HfPtS4 (P1); r2SCAN+D3(BJ); first-shell Hf bond distance (max.) 2.600 Å
HfCoSi (Pnma), -2.4% biaxial strain in the (001) plane; r2SCAN; first-shell Hf bond distance (max.) 3.324 Å; out-of-plane strain normal to (001) 2.208 %
Ru2Hf2C3 (C2/m), +1.5% uniaxial strain along [001]; r2SCAN; first-shell Hf bond distance (max.) 2.307 Å; average lateral strain -0.402 %
MgHfTiO5 (Cmc2_1), +2.4% biaxial strain parallel to (001); r2SCAN; first-shell Hf bond distance (max.) 2.209 Å; out-of-plane strain normal to (001) -1.513 %
Hf3PbO (Cmcm); r2SCAN; first-shell Hf bond distance (max.) 2.404 Å
Ba3HfTi2O9 (Amm2), -0.75% biaxial strain parallel to (010); r2SCAN; first-shell Hf bond distance (max.) 2.088 Å; out-of-plane strain normal to (010) 0.395 %
HfTi2Ga4 (Immm), at a pressure of 8 GPa; r2SCAN; first-shell Hf bond distance (max.) 3.100 Å; relative volume variation -5.543 %
HfZr2S5Te (P1); HSE06+D3; first-shell Hf bond distance (max.) 2.540 Å
Cu4Cd2HfSnS8 (Amm2), [100] axis strained uniaxially by +1.6%; HSE06; first-shell Hf bond distance (max.) 2.399 Å; average lateral strain -0.553 %
HfGeSeTe3 (Cmc21), at 4 GPa; r2SCAN+D3(BJ); first-shell Hf bond distance (max.) 2.954 Å; relative volume variation -10.60 %
HfCuPb (Pnma), -1% biaxial strain parallel to (100); r2SCAN; first-shell Hf bond distance (max.) 3.349 Å; out-of-plane strain normal to (100) 0.947 %
HfRh5 (Cmmm), at a pressure of 8 GPa; r2SCAN; first-shell Hf bond distance (max.) 2.760 Å; relative volume variation -2.929 %
HfSc2Pt2Ag3 (Amm2), at a pressure of 20 GPa; r2SCAN; first-shell Hf bond distance (max.) 2.645 Å; relative volume variation -12.00 %
HfNb3In2 (P1), -1% biaxial strain in the (001) plane; r2SCAN; first-shell Hf bond distance (max.) 3.603 Å; out-of-plane strain normal to (001) 0.918 %
HfWSe4 (P2/m), +1.5% biaxial strain parallel to (001); r2SCAN+rVV10; first-shell Hf bond distance (max.) 2.656 Å; out-of-plane strain normal to (001) -0.860 %
HfZr2TiTe8 (P2/m), at a pressure of 2 GPa; r2SCAN+D3(BJ); first-shell Hf bond distance (max.) 2.846 Å; relative volume variation -5.803 %
In2HfBr2I4 (C2/m), -1.5% biaxial strain parallel to (100); HSE06; first-shell Hf bond distance (max.) 2.848 Å; out-of-plane strain normal to (100) 1.504 %
HfCoGe (Pnma), +1.5% uniaxial strain along [010]; r2SCAN; first-shell Hf bond distance (max.) 3.479 Å; average lateral strain -0.484 %
TiHfZrTaSe8 (Cm), at a pressure of 2 GPa; r2SCAN+D3(BJ); first-shell Hf bond distance (max.) 2.672 Å; relative volume variation -4.839 %
Hf2IrSi2 (C2/m), at 4 GPa; r2SCAN; first-shell Hf bond distance (max.) 3.416 Å; relative volume variation -1.950 %
HfZr3Ti4Ge4 (Amm2), -1.2% biaxial strain parallel to (010); r2SCAN; first-shell Hf bond distance (max.) 2.809 Å; out-of-plane strain normal to (010) 0.900 %
Hf3FeIr2 (P4/mmm), +2.4% biaxial strain parallel to (001); r2SCAN (remark: doubtful); first-shell Hf bond distance (max.) 3.302 Å
HfZrSe10 (Amm2); r2SCAN+D3(BJ); first-shell Hf bond distance (max.) 2.746 Å
Cu2MnHfS4 (I-42m), -1% biaxial strain in the (010) plane; HSE06; first-shell Hf bond distance (max.) 2.404 Å; out-of-plane strain normal to (010) 0.978 %